Q: What does the study of a defect (r2SCAN, against HSE06's band edges) give for Se incorporated on the Zr sublattice in triclinic Er<sub>4</sub>Zr<sub>3</sub>O<sub>12</sub> (P-1, No. 2)?
A: The mid-gap defect formation energy in the most favourable chemical-potential limit is 1.16 eV.

Q: What does r²SCAN give for orthorhombic Cu<sub>3</sub>GaO<sub>6</sub> (Cmmm, No. 65)?
A: The formation energy is -0.90 eV per atom.

Q: What does r²SCAN give for monoclinic MnFeSi<sub>2</sub> (P2<sub>1</sub>, No. 4)?
A: The E<sub>form</sub> of the lowest-energy stoichiometric antisite pair is -0.20 eV.

Task: estimate the r²SCAN result for monoclinic PaVO<sub>5</sub> (C2/c, No. 15).
Answer: density ρ 5.04 g/cm³, signed distance to the hull of all other phases (positive above) -15 meV per atom and energy of cohesion 6.78 eV per atom

Q: What does r2SCAN+rVV10 give for the (112) surface of beta-Sn (I41/amd) (remark: perhaps lowered by a distortion)?
A: The surface energy per unit area is 0.64 J/m².
In experiments on Sn (I41/amd), the mean surface energy is 0.673 J/m² (at melting point, in vacuum, zero creep).

Task: estimate the r²SCAN result for Ce5Hf2O12 (C2/m).
Answer: density ρ 7.21 g/cm³, signed distance to the hull of all other phases (positive above) 34 meV per atom and energy of cohesion 7.26 eV per atom

Task: estimate the the study of a defect (r2SCAN, against HSE06's band edges) result for an interstitial Li atom in tetragonal Cd<sub>2</sub>OSe (I-42d, No. 122).
Answer: mid-gap defect formation energy in the most favourable chemical-potential limit -0.55 eV and formation energy of the interstitial with the Fermi level at midgap, referenced to the pure element -2.27 eV

Task: estimate the the study of adsorption in HSE06 (starting from r2SCAN's structures) result for the (121) facet of tetragonal palladium(II) sulfide (remark: at this coverage).
Answer: E<sub>ad</sub> of H using HSE06 -0.38 eV

Task: estimate the PET-MAD corrected by r2SCAN, by classical dynamics result for rhombohedral YScO<sub>2</sub> (R-3m, No. 166) (temperature: 1800).
Answer: average linear CTE (300–1800 K, MD with a DFT-corrected MLIP) 13.7 10⁻⁶/K

Q: What does PBEsol give for Cu2ZnSnSe4 (I-42m)?
A: The density ρ is 5.75 g/cm³, the signed distance to the hull of all other phases (positive above) is 16 meV per atom and the density of states at the Fermi energy is 0.03 per eV per atom.
When it is measured, the density is 5.675 g/cm³ (stannite, 300 K, X-ray).

Q: What does r²SCAN give for the (101) facet of orthorhombic SrPtSn (Pnma, No. 62) (remark: on (101), next to Pt, Sn and Sr)?
A: The activation barrier E<sub>a</sub> for N<sub>2</sub>(ads) dissociation calculated with the r2SCAN functional is 3.13 eV, the E<sub>a</sub>(N<sub>2</sub>(g) dissociative adsorption, r2SCAN) is 2.95 eV, the E<sub>FS</sub>(N<sub>2</sub> dissociation, adjacent fragments, r²SCAN) is 2.66 eV and the r2SCAN transition-state energy for N<sub>2</sub> dissociation is 2.947 eV.

Task: estimate the r2SCAN+rVV10 result for orthorhombic scandium sesquitelluride (Sc<sub>2</sub>Te<sub>3</sub>) (Fddd, No. 70) (NSP calculation).
Answer: formation energy -1.44 eV per atom

Task: estimate the HSE06+D3 result for orthorhombic YInS<sub>3</sub> (Cmc2<sub>1</sub>, No. 36).
Answer: cell volume per atom 24.8 Å³/atom

Task: estimate the derived from a search for surface states (r2SCAN) result for trigonal Sr<sub>3</sub>Al<sub>3</sub>Ge<sub>2</sub>SbO<sub>14</sub> (P321, No. 150).
Answer: semilocal E<sub>g</sub>(surface)/E<sub>g</sub>(bulk) 72 %

Q: What does r2SCAN+rVV10 give for tetragonal CuBe<sub>2</sub>GaSe<sub>4</sub> (I-42m, No. 121)?
A: The bulk elastic modulus is 78 GPa.

Task: estimate the r2SCAN+rVV10 result for monoclinic ZnTiNb<sub>2</sub>O<sub>8</sub> (C2/c, No. 15).
Answer: splitting between the lowest and next conduction bands at the conduction band minimum 0.04 eV, smallest separation ΔE<sub>min</sub> to the next band for near-edge hole states 0.00 eV, hole effective mass in the lightest direction 1.91 mₑ, maximum eigenvalue of the hole effective-mass tensor 3.00 mₑ, depth of the highest opposite-spin valence state below the valence band maximum 0.00 eV and separation ΔE between the top valence band and the next lower band at the hole band edge 0.13 eV

Q: What does r²SCAN give for the (114) surface of Mn4Fe3Al (Immm)?
A: The surface energy per unit area is 1.99 J/m².

Task: estimate the r²SCAN result for the (01-11) facet of rhombohedral Ti<sub>11</sub>OsB<sub>24</sub> (R-3m, No. 166).
Answer: surface energy per unit area 2.89 J/m²

Q: What does RPBE give for the (100) facet of cubic GaNb<sub>4</sub>Se<sub>8</sub> (F-43m, No. 216)?
A: The RPBE ΔE<sub>ads</sub>(*H) is 0.38 eV.

Task: estimate the r2SCAN+rVV10 result for rhombohedral InSbO<sub>3</sub> (R-3, No. 148).
Answer: density ρ 5.53 g/cm³, signed distance to the hull of all other phases (positive above) 280 meV per atom and energy of cohesion 4.17 eV per atom

Q: What does r2SCAN+rVV10 give for Ca2(Se2O5)(SeO3) (P-1)?
A: The formation energy is -1.81 eV per atom.

Task: estimate the r²SCAN result for monoclinic cadmium pyrosulfate (CdS<sub>2</sub>O<sub>7</sub>) (P2<sub>1</sub>/c, No. 14).
Answer: shear modulus G 15 GPa and tensile modulus 36 GPa

Q: What does r²SCAN give for the (010) surface of Ba2MoN3 (Cmce)?
A: The E<sub>ad</sub> of H using r²SCAN is -0.54 eV, the E<sub>ad</sub> of S using r²SCAN is -2.82 eV and the difference in adsorption energies (H minus S) at the r²SCAN level is 2.28 eV.

Task: estimate the HSE06 result for MgSnSb2 (I-42d).
Answer: calculated VBM–CBM gap 1.03 eV

Task: estimate the r²SCAN result for Ti9C2N4 (P-3c1).
Answer: bulk elastic modulus 230 GPa

Q: What does r²SCAN give for tetragonal MoRu<sub>4</sub>Ga<sub>3</sub> (I4/mmm, No. 139)?
A: The net spin moment is 0.00 Bohr magnetons per atom.

Q: What does RPBE give for the (100) facet of tetragonal CoIn<sub>3</sub> (P4<sub>2</sub>/mnm, No. 136) (NSP calculation)?
A: The work function Φ is 3.88 eV.

Task: estimate the r²SCAN result for Ti2Be3Zn (P63/mmc).
Answer: cell volume per atom 12.0 Å³/atom

Task: estimate the r²SCAN result for the (110) surface of K4TeO5 (I4).
Answer: valence band maximum below the vacuum level 3.23 eV

Q: What does r²SCAN give for tetragonal YNi<sub>4</sub>Ge<sub>2</sub> (P4<sub>2</sub>/mnm, No. 136)?
A: The bulk elastic modulus is 155 GPa.

Task: estimate the r²SCAN result for the (30-32) facet of hexagonal ScRuSn (P-62m, No. 189).
Answer: work function Φ 4.11 eV

Q: What does r²SCAN give for tetragonal CrRh<sub>18</sub>Zn<sub>10</sub>B<sub>8</sub> (P4/mbm, No. 127)?
A: The density ρ is 9.78 g/cm³, the signed distance to the hull of all other phases (positive above) is 28 meV per atom, the energy of cohesion is 4.92 eV per atom and the density of states at the Fermi energy is 0.31 per eV per atom.